Simulation summary

At the a search for surface states (r2SCAN+U) level, Cs4Fe2O5 (space group C2/c) (face: (1 1 -1)) shows a calculated extent of occupied surface states into the band gap of 0.19 eV.